| compound | system | method | remark | result |
|---|---|---|---|---|
| gas-phase addition of SiH₄ to MoOCl₄ to form MoH(SiH₃O)Cl₄ | - | ωB97X-D3(BJ) | a species has a lower, rearranged form | q(Mo) (Hirshfeld, product) 0.74 e; q(Si) (Hirshfeld, product) 0.38 e |
| gas-phase addition of SiH₄ to MoO₂Cl₂ to form MoH(O)(SiH₃O)Cl₂ | - | ωB97X-D3(BJ) | - | q(Mo) (Hirshfeld, product) 0.83 e; q(Si) (Hirshfeld, product) 0.40 e |
| gas-phase reaction MoOF4 + SiF(OH)(OSiH3)2 → Mo(OSiF(OSiH3)2)(OH)F4 | second reactant: a molecular model of a silanol beside a fluoride; surface modeled: silica | ωB97X-D3(BJ) | - | q(Mo) (Hirshfeld, product) 1.10 e |
| gas-phase reaction Mo(CO)5 + Si(NH2)4 → MoH(NHSi(NH2)3)(CO)5 | second reactant: a molecular model of an amino group; surface modeled: silicon nitride | ωB97X-D3(BJ) | the product's new H bridges the metal and a ligand's carbon | q(Mo) (Hirshfeld, product) 0.33 e |
| gas-phase addition of NH₃ to MoO₂Br₂ to form MoO(NH₂)(OH)Br₂ | - | ωB97X-D3(BJ) | - | q(Mo) (Hirshfeld, product) 0.84 e |
| gas-phase addition of HCl to MoOCl₄ to form Mo(OH)Cl₅ | - | ωB97X-D3(BJ) | - | q(Mo) (Hirshfeld, product) 0.78 e |
| gas-phase addition of SiH₄ to MoOF₄ to form Mo(SiH₃)(OH)F₄ | - | ωB97X-D3(BJ) | a species has a lower, rearranged form | q(Mo) (Hirshfeld, product) 0.93 e |
| oxidative addition Mo(C₆H₆)(CO)₂(g) + NH₃(g) → MoH(C₆H₆)(NH₂)(CO)₂(g) | - | ωB97X-D3(BJ) | - | q(Mo) (Hirshfeld, product) 0.34 e |
| the gas-phase addition MoO2F2 + H2O → MoO(OH)2F2 | - | ωB97X-D3(BJ) | - | q(Mo) (Hirshfeld, product) 1.07 e |
| the gas-phase reaction MoO2Br2 + Si(CH3)(OSiH3)3 → MoO(OSi(OSiH3)3)(CH3)Br2 | second reactant: a molecular model of a methyl; surface modeled: a low-k organosilicate | ωB97X-D3(BJ) | - | q(Mo) (Hirshfeld, product) 0.84 e; Hirshfeld charge of the reaction-site Si atom in the product 0.59 e |
| gas-phase oxidative addition MoCp(CO)(NO) + SiH2Cl2 → MoH(SiHCl2)Cp(CO)(NO) | - | ωB97X-D3(BJ) | the bond is only partly broken in the product | q(Mo) (Hirshfeld, product) 0.34 e |
| MoO₂I₂ + SiCl₂ → MoO₂(SiCl₂I)I (insertion, gas phase) | - | ωB97X-D3(BJ) | a species has a lower, rearranged form | q(Mo) (Hirshfeld, product) 0.69 e; q(Si) (Hirshfeld, product) 0.16 e |
| gas-phase oxidative addition MoCp2 + CH3OH → MoH(CH3O)Cp2 | - | ωB97X-D3(BJ) | - | q(Mo) (Hirshfeld, product) 0.49 e |
| MoCl₄ + SiF₂ → Mo(SiClF₂)Cl₃ (insertion, gas phase) | - | ωB97X-D3(BJ) | - | q(Mo) (Hirshfeld, product) 0.50 e; q(Si) (Hirshfeld, product) 0.32 e |
| gas-phase addition MoO2(acac)2 + HCl → MoO(acac)2(OH)Cl | acac: acetylacetonate | ωB97X-D3(BJ) | - | q(Mo) (Hirshfeld, product) 0.94 e |
| the gas-phase addition MoOCl3 + H2O → Mo(OH)2Cl3 | - | ωB97X-D3(BJ) | - | q(Mo) (Hirshfeld, product) 0.81 e |
| gas-phase oxidative addition Mo(CH2CHCH2)Cp(CO) + CH3CH2I → Mo(CH2CHCH2)(C2H5)CpI(CO) | - | ωB97X-D3(BJ) | - | q(Mo) (Hirshfeld, product) 0.45 e |
| gas-phase addition of Si₂H₆ to MoO₂I₂ to form MoO(SiH₃O)(SiH₃)I₂ | - | ωB97X-D3(BJ) | - | q(Mo) (Hirshfeld, product) 0.66 e; Hirshfeld charge of the reaction-site Si atom in the product 0.37 e |
| gas-phase reaction MoCl5 + cyclo[CH2SiH2CH2SiH2] → Mo(CH2SiH2CH2SiH2Cl)Cl4 | second reactant: a molecular model of a carbosilane ring of two Si; surface modeled: a low-k organosilicate | ωB97X-D3(BJ) | - | q(Mo) (Hirshfeld, product) 0.66 e; Hirshfeld charge of the reaction-site Si atom in the product 0.33 e |
| gas-phase reaction MoOF4 + SiH(NH2)3 → MoH(OSi(NH2)3)F4 | second reactant: a molecular model of a hydride on nitride; surface modeled: silicon nitride | ωB97X-V | the new group bends back onto the metal, which a surface may not allow | q(Mo) (Hirshfeld, product) 0.96 e; q(Si) (Hirshfeld, product) 0.51 e |
| gas-phase reaction MoCl5 + cyclo[OSiH2OSiH2OSiH2] → Mo(OSiH2OSiH2OSiH2Cl)Cl4 | second reactant: a molecular model of a siloxane ring of three Si; surface modeled: silica | ωB97X-D3(BJ) | the new group bends back onto the metal, which a surface may not allow; the bond is only partly broken in the product | q(Mo) (Hirshfeld, product) 0.70 e; Hirshfeld charge of the reaction-site Si atom in the product 0.44 e |